Computed values

According to PET-MAD-S 1.6 (machine-learned potential), AgSr₂O₂Br (R-3m) has a V/N of 23 Å³/atom. According to PET-OMAD-S (machine-learned potential), CuPd₂Hf (P4/mmm) has a V/N of 15 Å³/atom.